SiC [P63mc], C vacancy at the C-core 30° Shockley partial in the basal plane, 4H polytype, Burgers vector 1/3⟨1-100⟩, line along ⟨11-20⟩, glide plane (0001), core structure: glide set, with its core atoms paired along the line, one defect per 12.3 Å of line by r2SCAN (remark: this method missed its lab check in Si) => binding energy to the dislocation (positive if they attract, Fermi level 0.44 eV above the valence band) 2.43 eV, binding energy to the dislocation (positive if they attract, Fermi level 1.85 eV above the valence band) 3.76 eV
Cu [Fm-3m], Ge on Cu's site at the 1/2⟨110⟩ 60° dislocation, Burgers vector 1/2⟨110⟩, line along ⟨110⟩, glide plane (111), one defect per 7.6 Å of line by r2SCAN on PBEsol geometries (remark: this method missed its lab check) => binding energy to the dislocation (positive if they attract) 0.15 eV
Rh [Fm-3m], tin replacing rhodium at the pure edge (1/2)⟨110⟩ dislocation, b = 1/2⟨110⟩, line direction ⟨112⟩, slip plane (111), defect spacing of 9.3 Å along the line by RPBE on PBEsol geometries (remark: the same calculation in r2SCAN missed its lab check in other metals) => binding energy to the dislocation (positive if they attract) 0.59 eV
AlN [P63mc], Fe substituting for Al at a c-type threading screw dislocation (TSD), b = [0001], line direction [0001], lowest-energy core found, one defect every 10.0 Å along the line by r2SCAN (remark: this method missed its lab check in Si) => binding energy to the dislocation (positive if they attract, Fermi level 1.18 eV above the valence band) 1.78 eV, binding energy to the dislocation (positive if they attract, Fermi level 3.33 eV above the valence band) 2.40 eV
Mo [Im-3m], Al on Mo's site at the 1/2⟨111⟩ edge dislocation, Burgers vector 1/2⟨111⟩, line along ⟨112⟩, glide plane (110), one defect per 7.7 Å of line by r2SCAN on PBEsol geometries (remark: this method missed its lab check in other metals) => binding energy to the dislocation (positive if they attract) 0.51 eV
GaAs [F-43m], Cu_Ga substitutional defect at a 30° Shockley partial with Ga core, Burgers vector 1/6⟨112⟩, line along ⟨110⟩, glide plane (111), core structure: glide set, with its core atoms paired along the line, one defect per 16.0 Å of line by HSE06 on r2SCAN geometries (remark: the same calculation in r2SCAN missed its lab check in Si) => binding energy to the dislocation (positive if they attract, Fermi level 0.42 eV above the valence band) 1.38 eV, binding energy to the dislocation (positive if they attract, Fermi level 1.27 eV above the valence band) -0.03 eV
Ru [P63/mmc], zirconium solute on a ruthenium site at an edge ⟨a⟩ dislocation on the basal plane, slip vector 1/3⟨11-20⟩, slip plane (0001), line sense along ⟨1-100⟩, linear defect density 1 per 9.3 Å by RPBE on PBEsol geometries (remark: the same calculation in r2SCAN missed its lab check in other metals) => binding energy to the dislocation (positive if they attract) 1.99 eV
Si [Fd-3m], Ni interstitial at the Lomer dislocation, Burgers vector 1/2⟨110⟩, line along ⟨110⟩, glide plane (001), core structure: 5/7 ring, one defect per 15.4 Å of line by r2SCAN (remark: this method missed its lab check; the crystal between the cell's cores is strongly sheared) => binding energy to the dislocation (positive if they attract, Fermi level 0.21 eV above the valence band) 0.41 eV, binding energy to the dislocation (positive if they attract, Fermi level 0.54 eV above the valence band) 0.41 eV
Ir [Fm-3m], Zn solute substituting for Ir at the 60° dislocation with Burgers vector 1/2⟨110⟩, b = 1/2⟨110⟩, line direction ⟨110⟩, slip plane (111), defect spacing of 8.1 Å along the line by r2SCAN on PBEsol geometries (remark: this method missed its lab check in other metals) => binding energy to the dislocation (positive if they attract) 0.53 eV
W [Im-3m], substitutional Mn on the W site at the 1/2⟨111⟩ screw dislocation, b = 1/2⟨111⟩, line direction ⟨111⟩, defect spacing of 8.2 Å along the line by r2SCAN on PBEsol geometries (remark: this method missed its lab check) => binding energy to the dislocation (positive if they attract) 0.49 eV
GaN [P63mc], Ti on Ga's site at the threading edge (a-type) dislocation, Burgers vector 1/3⟨11-20⟩, line along [0001], glide plane (1-100), core structure: 5/7 ring, one defect per 10.4 Å of line by HSE06 on r2SCAN geometries (remark: the same calculation in r2SCAN missed its lab check in Si; the core shifts or is rebuilt, so it depends on the defects' spacing) => binding energy to the dislocation (positive if they attract, charge +1) 0.27 eV
Al [Fm-3m], Hf solute substituting for Al at the 60° dislocation with Burgers vector 1/2⟨110⟩, b = 1/2⟨110⟩, line direction ⟨110⟩, slip plane (111), defect spacing of 8.5 Å along the line by r2SCAN on PBEsol geometries (remark: this method missed its lab check) => binding energy to the dislocation (positive if they attract) 0.27 eV
Ge [Fd-3m], Sn on Ge's site at the Lomer edge dislocation, Burgers vector 1/2⟨110⟩, line along ⟨110⟩, glide plane (001), core structure: 5/7 ring, one defect per 16.1 Å of line by dielectric-dependent r2SCAN hybrid on r2SCAN geometries (remark: the same calculation in r2SCAN missed its lab check in Si; an electronic state is unsure; the crystal between the cell's cores is strongly sheared) => binding energy to the dislocation (positive if they attract, charge 0) 0.69 eV
InP [F-43m], Be_In substitutional defect at a 90° Shockley partial with In core, Burgers vector 1/6⟨112⟩, line along ⟨110⟩, glide plane (111), core structure: glide set, with the double-period reconstruction, one defect per 16.7 Å of line by dielectric-dependent r2SCAN hybrid on r2SCAN geometries (remark: the same calculation in r2SCAN missed its lab check in Si; includes the potential of a charged line, which depends on the cell) => binding energy to the dislocation (positive if they attract, Fermi level 64% of the way up the gap, charge +1 at the core and -1 in the bulk) 0.63 eV
Co [P63/mmc], gallium solute on a cobalt site at an edge ⟨a⟩ dislocation on the basal plane, slip vector 1/3⟨11-20⟩, slip plane (0001), line sense along ⟨1-100⟩, linear defect density 1 per 8.7 Å by RPBE (remark: the same calculation in r2SCAN missed its lab check in other metals) => binding energy to the dislocation (positive if they attract) 0.20 eV
Ni [Fm-3m], manganese replacing nickel at the pure edge (1/2)⟨110⟩ dislocation, b = 1/2⟨110⟩, line direction ⟨112⟩, slip plane (111), defect spacing of 8.7 Å along the line by RPBE (remark: the same calculation in r2SCAN missed its lab check) => binding energy to the dislocation (positive if they attract) 0.16 eV